## LiAcPt2Ge2 in P-3m1
DFT-r2SCAN results
Fermi-level DOS projected onto Ac 6d orbitals (per eV per Ac atom): 0.75
Fermi-level DOS projected onto Ac 5f orbitals (per eV per Ac atom): 0.11
Fermi-level DOS projected onto Pt 5d orbitals (per eV per Pt atom): 0.35
Fermi-level DOS projected onto Ge 4s orbitals (per eV per Ge atom): 0.035
Fermi-level DOS projected onto Ge 4p orbitals (per eV per Ge atom): 0.68

## Ni3GeAs in Pmmn
DFT-r2SCAN results
Fermi-level DOS projected onto Ni 3d orbitals (per eV per Ni atom): 0.58
Fermi-level DOS projected onto Ge 4s orbitals (per eV per Ge atom): 0.043
Fermi-level DOS projected onto Ge 4p orbitals (per eV per Ge atom): 0.24
Fermi-level DOS projected onto As 4s orbitals (per eV per As atom): 0.071
Fermi-level DOS projected onto As 4p orbitals (per eV per As atom): 0.36

## Sr2Pt3Zn4In in P-4m2
DFT-r2SCAN results
Fermi-level DOS projected onto Sr 4d orbitals (per eV per Sr atom): 0.37
Fermi-level DOS projected onto Pt 5d orbitals (per eV per Pt atom): 0.23
Fermi-level DOS projected onto Zn 3d orbitals (per eV per Zn atom): 0.010
Fermi-level DOS projected onto In 5s orbitals (per eV per In atom): 0.089
Fermi-level DOS projected onto In 5p orbitals (per eV per In atom): 0.72

## CrB-type YbSi in Cmcm
DFT-r2SCAN results
Fermi-level DOS projected onto Yb 5d orbitals (per eV per Yb atom): 0.59
Fermi-level DOS projected onto Yb 4f orbitals (per eV per Yb atom): 1.13
Fermi-level DOS projected onto Si 3p orbitals (per eV per Si atom): 0.20

## LaSc5Ag4 in P4/mmm
DFT-r2SCAN results
Fermi-level DOS projected onto La 5d orbitals (per eV per La atom): 1.37
Fermi-level DOS projected onto La 4f orbitals (per eV per La atom): 0.18
Fermi-level DOS projected onto Sc 3d orbitals (per eV per Sc atom): 1.00
Fermi-level DOS projected onto Ag 4d orbitals (per eV per Ag atom): 0.062

## Dy2RhSi3 in P6_3/mmc
DFT-r2SCAN results
Fermi-level DOS projected onto Dy 5d orbitals (per eV per Dy atom): 0.33
Fermi-level DOS projected onto Rh 4d orbitals (per eV per Rh atom): 0.28
Fermi-level DOS projected onto Si 3p orbitals (per eV per Si atom): 0.15

## Pu2RuPt3Si4 in P-4m2
DFT-r2SCAN results
Fermi-level DOS projected onto Pu 6d orbitals (per eV per Pu atom): 0.37
Fermi-level DOS projected onto Pu 5f orbitals (per eV per Pu atom): 1.67
Fermi-level DOS projected onto Ru 4d orbitals (per eV per Ru atom): 0.36
Fermi-level DOS projected onto Pt 5d orbitals (per eV per Pt atom): 0.12
Fermi-level DOS projected onto Si 3p orbitals (per eV per Si atom): 0.18

## CaCu3Al2 in P6/mmm
DFT-r2SCAN results
Fermi-level DOS projected onto Ca 3d orbitals (per eV per Ca atom): 0.49
Fermi-level DOS projected onto Cu 3d orbitals (per eV per Cu atom): 0.078
Fermi-level DOS projected onto Al 3p orbitals (per eV per Al atom): 0.40

## Zn4Al3 in C2/m
DFT-r2SCAN results
Fermi-level DOS projected onto Zn 3d orbitals (per eV per Zn atom): 0.011
Fermi-level DOS projected onto Al 3p orbitals (per eV per Al atom): 0.28

## CuHf4S8 in F-43m
DFT-r2SCAN results
Fermi-level DOS projected onto Cu 3d orbitals (per eV per Cu atom): 0.040
Fermi-level DOS projected onto Hf 5d orbitals (per eV per Hf atom): 0.60
Fermi-level DOS projected onto S 3p orbitals (per eV per S atom): 0.061

## ZrNi4B4 in P4_2/nmc
DFT-r2SCAN results
Fermi-level DOS projected onto Zr 4d orbitals (per eV per Zr atom): 0.71
Fermi-level DOS projected onto Ni 3d orbitals (per eV per Ni atom): 0.54
Fermi-level DOS projected onto B 2p orbitals (per eV per B atom): 0.26

## K4Cu3Br10 in I4/mmm
r²SCAN+U+rVV10 results
Fermi-level DOS projected onto Cu 3d orbitals (per eV per Cu atom): 0.46
Fermi-level DOS projected onto Br 4p orbitals (per eV per Br atom): 0.35